Computed values

AsBaO₃ (Fm3̄m, cubic)
functional: HSE06
density ρ: 6.688 g/cm^3
mean distance to the closest neighbouring atom: 2.096 Å
a: 8.025 Å
As-site bond length averaged over the 6 nearest neighbours: 2.006 Å

tetragonal lanthanum orthoniobate
functional: HSE06
density ρ: 5.817 g/cm^3
mean distance to the closest neighbouring atom: 1.963 Å
a: 5.391 Å
lattice constant c: 11.62 Å
Nb-site bond length averaged over the 4 nearest neighbours: 1.855 Å
experiment: LaNbO4 (monoclinic, C2/c): density 5.906 g/cm³ (powder, X-ray density, XRD unit cell)